hexagonal BaHf3N4 (P63/mmc), Ti_Hf center (site 2 of 2), site fraction 1/18
functional: DFT (PBEsol)
average DOS within approximately ±0.4 eV of the Fermi level: 0.266 states/eV per atom

monoclinic ordered Mg0.25Hg0.25Zn0.5S (Cm)
functional: OFR2
V/N: 21.5 A^3/atom

rhombohedral Hf2InN (R3m)
functional: DFT (r2SCAN)
calculated band-gap energy: 0.00 eV

rhombohedral ordered Mg0.25Cd0.75S0.5Se0.5 (R3m), (11-20) surface, 10.5 Å thick film
functional: r2SCAN+D3(BJ)-ATM
electron affinity χ: 4.01 eV

TaWCr2 (Fm-3m), (110) surface, 4.3 Å film
functional: hybrid DFT (HSE06)
average DOS within approximately ±0.2 eV of the Fermi level: 0.672 states/eV per atom

monoclinic Hf3TaNb2C6 (C2/m)
functional: PET-MAD-S 1.6 (machine-learned potential)
remark: without LO-TO splitting
highest optical phonon frequency at Γ: 688 cm^-1

tetragonal Ti2IrRhCo2Al2 (P-4m2), neutral Al_Co center (site 1 of 2), 32-atom host supercell
functional: PBEsol+DMFT
max. long-lived d moment (PM state): 0.758 μB
largest equal-time local magnetic moment of any d shell: 1.562 μB

orthorhombic barium chromate(VI) (Cmcm), (001) surface, 11.9 Å thick film
functional: DFT (r2SCAN)
ionization potential: 7.15 eV